DFT results

Be3Zn5S8 (P3m1) | r²SCAN | ΔEf: -1.04 eV atom⁻¹